DFT results

A neutral Te vacancy in a sheet of WSeTe (36-atom supercell, referenced to the pure elements) was studied in DFT-PBEsol (remark: doubtful: it includes the strain energy of another functional's geometry), where its defect formation energy equals 2.31 eV. Neutral H in an interstitial position in hexagonal FeNbS4 (space group P-6m2, #187) (supercell size: 24 atoms) was studied in HSEsol, where its net spin moment of the cell equals 12.11 μB and its largest spin moment on one atom equals 3.045 μB. Within PBE+D3(BJ), Cl substituting for S in Janus PtSSe (space group P3m1) (16.7% Cl) is found to have a lattice constant a of 3.684 Å, a lattice constant c of 4.822 Å, a mean distance from the doped site to its 3 nearest neighbours of 2.583 Å and a change in volume per atom of 2.694 %. N substituting for C in a sheet of YCI (25% N) was studied in WC (remark: doubtful), where its work function equals 4.27 eV. monoclinic ordered Hf0.75Zr0.25Te0.75S0.5Se0.75 (space group Cm, #8) was studied in optB86b-vdW (remark: doubtful), where its density of states within about 0.4 eV of the Fermi level equals 0.150 states/eV per atom. Within DFT-r2SCAN, the (110) facet of monoclinic InTe (space group C2/m, #12) (16.6 Å thin film) (remark: doubtful: it includes the strain energy of another functional's geometry) is found to have a surface energy of 0.19 J/m2. Within PBE+D3(BJ), Bi substituting for Sn in SnSiO4 (space group Cmmm) (1 in 4) (remark: doubtful: it includes the strain energy of another functional's geometry) is found to have a substitution energy of 3.47 eV. The (10-10) surface of Ga3PAs2 (space group P63mc) (10.2 Å film) was studied in PET-MAD-S 1.6 (machine-learned potential), where its surface energy equals 0.63 J/m2. Within DFT-r2SCAN, Sc3TaO7 (space group C2221) is found to have a lattice constant a of 7.240 Å, a lattice constant b of 10.04 Å, a lattice constant c of 7.098 Å, a density of 5.508 g/cm³, a mean distance to the nearest neighbour of 2.022 Å and a mean distance from Ta to its 6 nearest neighbours of 1.960 Å. Within DFT-PBEsol, the (010) facet of orthorhombic TiO2 (space group Pnma, #62) (7.5 Å thin film) is found to have a surface energy of 0.44 J/m2. Experimentally, TiO2 (rutile, P42/mnm) has a mean surface energy of 2.2 J/m² (calorimetry). Within DFT-PBEsol, a neutral C vacancy (next to 6 Ti) in rhombohedral TiHfCN (space group R3m, #160) (supercell size: 32 atoms) is found to have a density of states within about 0.4 eV of the Fermi level of 0.275 states/eV per atom. Neutral P on the In site in cubic ordered Al0.25In0.75P (space group P-43m, #215) (32-atom supercell, referenced to the pure elements) was studied in SevenNet-l3i5+D3(BJ) (machine-learned potential), where its defect formation energy equals 1.46 eV. A nanosheet of hexagonal BN (space group P-6m2, #187) (thickness of 5 layers) was studied in DFT-r2SCAN, where its electron affinity equals 1.04 eV. In the lab, BN (cubic, F-43m) shows an electron affinity of -0.3 eV. The (110) facet of tetragonal ordered Sc0.8In0.2N (space group I4/mmm, #139) (9.1 Å thin film) was studied in r2SCAN+D3(BJ)-ATM, where its surface energy equals 1.44 J/m2. Within r2SCAN+D4, the (010) facet of monoclinic ordered In0.25Ga0.25Al0.5N (space group Cm, #8) (8.1 Å thin film) is found to have an ionization energy of 5.66 eV. Within PBEsol+D3(BJ), a neutral Na vacancy (12-fold site) in hexagonal Na2Be3S4 (space group P-6m2, #187) (supercell size: 27 atoms) (remark: doubtful: the moment doesn't fit the electron count, so bands are partly filled on this k-mesh) is found to have a computed widest gap near the Fermi level of 2.452 eV and a computed gap between filled and empty levels of 0.000 eV. monoclinic Hf3SnSe2S6 (space group C2/m, #12) was studied in MACE-MPA-0+D3(BJ) (machine-learned potential), where its volume equals 22.6 Å³/atom. monoclinic BiSb3Se6 (space group Cm, #8) was studied in MACE-MPA-0+D3(BJ) (machine-learned potential), where its volume equals 26.7 Å³/atom. Within DFT-PBE, the (110) facet of cubic MoNiSi (space group F-43m, #216) (9.9 Å thin film) is found to have a work function of 4.75 eV. Within DFT-r2SCAN, monoclinic ordered Al0.8In0.2P0.6Sb0.4 (space group Cm, #8) is found to have a volume of 24.8 Å³/atom. A neutral Te vacancy in trigonal MoSTe (space group P-3m1, #164) (biaxial ε∥ = -0.8%, (0001) plane in the ordered lattice's basis, cell size 24 atoms) was studied in B3LYP (remark: doubtful), where its net spin moment of the cell equals 0.500 μB and its largest spin moment on one atom equals 0.191 μB. A neutral Si vacancy (site 2 of 2) in 6R-CaSi2 (space group R-3m) (24-atom cell, Si-rich) was studied in DFT-PBEsol, where its defect formation energy equals 2.39 eV. Within DFT-PBE, the (010) facet of monoclinic Hf4CN3 (space group C2/m, #12) (8.1 Å thin film) is found to have a mean distance to the nearest neighbour of 2.181 Å, a distance between the film's outermost nuclei of 6.479 Å and a shortest distance between two atoms of 2.121 Å. Within DFT-PBEsol, the (11-20) surface of Ga2AlAs2Sb (space group P3m1) (8.4 Å film) is found to have an ionization energy of 4.94 eV. Within DFT-PBE, the (0001) facet of 4H-Cu (space group P6_3/mmc, #194) (6.3 Å thin film) is found to have a work function of 4.71 eV. When Cu (Fm-3m) is measured, the work function is 4.7 eV (photoelectric). P substituting for O (4-fold site) in HInO2 (space group Pmn21) (1 in 16) was studied in DFT-r2SCAN, where its net spin moment of the cell equals 1 μB and its largest spin moment on one atom equals 0.236 μB. Within DFT-r2SCAN, Al substituting for Ni (10-fold site) in PtNi3Ge2Si2 (space group Amm2) (1 in 12) (remark: doubtful: it includes the strain energy of another functional's geometry) is found to have a substitution energy of 1.83 eV. Within DFT-PBEsol, spinel Mn2TiO4 (space group Fd-3m) (remark: not the ground state) is found to have a largest spin moment on one atom of 4.345 μB. As measured, Mn2TiO4 (α, P4122) has an ordered moment of 4.9 μB (for Mn, Mn I site, neutron diffraction). The (010) surface of K2PdO2 (space group Immm) (10.5 Å film) was studied in DFT-r2SCAN, where its computed band gap equals 0.43 eV. monoclinic CsVAs2Te7 (space group C2, #5) was studied in DFT-PBE, where its net moment equals 0.18 μB/atom. Within HSE06@PBE, trigonal InAl2Sb3 (space group P3m1, #156) is found to have a computed widest gap near the Fermi level of 1.075 eV and a computed gap between filled and empty levels of 1.075 eV. The (11-20) facet of trigonal NbWMo (space group P3m1, #156) (6.7 Å thin film) was studied in DFT-r2SCAN (remark: doubtful: it includes the strain energy of another functional's geometry), where its surface energy equals 3.06 J/m2.